When orthorhombic lutetium scandium sulfide LuScS₃ [Pmmn, no. 59] is calculated with r2SCAN meta-GGA, the formation energy is -2.2 eV per atom.
We ran r2SCAN meta-GGA on Aurivillius-phase SrBi₂Ta₂O₉ [Cmc2₁, no. 36] and found that its density-of-states mass of the electrons is 1.19 mₑ, its electron mass in the lightest direction is 0.36 mₑ, its electrons' distance to the next band at their edge is 0.07 eV, its density-of-states mass of the holes is 9.14 mₑ, its hole mass in the lightest direction is 2.90 mₑ and its hole mass in the heaviest direction is 6.90 mₑ.